{"formula": "α-quartz SiO2", "sg": "P3221", "case": "As on Si's site next to Sn on Si's site, charge 0, spin 1/2, about C1 symmetry", "xc": "PBEsol on HSE06 geometries", "remark": "this charge is never the stable one", "spin population summed over all As atoms [electrons]": 0.40, "spin population summed over all O atoms [electrons]": 0.57, "spin population summed over all Si atoms [electrons]": 0.03, "spin population summed over all Sn atoms [electrons]": 0.00}
{"formula": "zincblende AsGa", "sg": "F4̄3m, cubic", "case": "interstitial Pt, +1 charge state, S = 1/2, symmetry close to C1", "xc": "DD-PBE0 on HSE06 geometries", "spin population summed over all As atoms [electrons]": 0.71, "spin population summed over all Ga atoms [electrons]": 0.14, "spin population summed over all Pt atoms [electrons]": 0.14}
{"formula": "rutile GeO₂", "sg": "P4₂/mnm, tetragonal", "case": "As on the Ge site paired with N on the O site, q = +1, S = 1/2, approximate Cs symmetry", "xc": "r²SCAN on HSE06 geometries", "spin population summed over all As atoms [electrons]": -0.01, "spin population summed over all Ge atoms [electrons]": -0.02, "spin population summed over all N atoms [electrons]": 0.86, "spin population summed over all O atoms [electrons]": 0.16}